First-principles data

r2SCAN+rVV10 predicts that tricarbonyl(2,3-dimethylbutadiene)ruthenium adsorbed on pristine TiN(100) (1.16 nm² supercell) has a minimum interatomic distance between O of the adsorbed molecule and Ti of the substrate surface of 2.14 Å, a minimum interatomic distance between C of the adsorbed molecule and Ti of the substrate surface of 2.27 Å, a max. Δd/d0 of the molecule's C-O bonds on adsorption of 6 % and a net Bader charge of the adsorbed molecule of -1.29 e.